| compound | space group | theory | remark | mixing energy relative to WMoSeTe3 and WMoSeS3 in the P3m1 structure [meV per atom] |
|---|---|---|---|---|
| WMoSeTe2S | P3m1 | DFT-PBE | doubtful: it includes the strain energy of another functional's geometry | 37.84 |